r2SCAN run on 1T-Sc2CCl2, 2D sheet, 2-layer finished: E_vac − E_CBM = 5.0 eV
HSE06@PBE run on orthorhombic calcium dihydride, (100)-oriented surface, 8.9-Å-thick slab finished: E_vac − E_CBM = 1.7 eV
HSE06 run on ZnPbO2 [P4mm], 2D sheet, 3-layer (remark: doubtful) finished: E_vac − E_CBM = 3.4 eV
vdW-DF2 run on Janus SnSSe [P3m1], sheet, 2 layers (remark: doubtful) finished: E_vac − E_CBM = 5.7 eV
LDA run on SnGeSSe [R3m], (11-20)-oriented surface, 8.0-Å-thick slab finished: E_vac − E_CBM = 4.2 eV
rVV10 run on BiScSe2Te [R3m], sheet, 1 layer (remark: doubtful) finished: E_vac − E_CBM = 5.0 eV
vdW-DF-cx run on ZnCaF4 [Cmmm], (010)-oriented surface, 10.6-Å-thick slab finished: E_vac − E_CBM = 3.0 eV
optB88-vdW run on Al4GaAs5 [Cm], (010)-oriented surface, 8.0-Å-thick slab finished: E_vac − E_CBM = 4.2 eV